{"compound": "hexagonal Na3Bi", "space_group": "P63/mmc, no. 194", "system": "(0001) surface, thickness t = 19.3 Å", "method": "LAK", "remark": "doubtful: it includes the strain energy of another functional's geometry", "specific surface energy [J/m^2]": 0.24}
{"compound": "ordered Sn0.5Ge0.5ScInSe4", "space_group": "C222, no. 21", "method": "r2SCAN meta-GGA", "remark": "doubtful: it includes the strain energy of another functional's geometry", "ΔH_f [eV/atom]": -0.89}
{"compound": "InLiO", "space_group": "P4/mmm", "system": "(110) surface, 6.2 Å film", "method": "DFT (PBE)", "specific surface energy [J/m^2]": 0.47}
{"compound": "MoSeTe", "space_group": "P-6m2, no. 187", "method": "rev-vdW-DF2", "a [angstrom]": 3.416, "unit-cell edge length c [angstrom]": 13.55}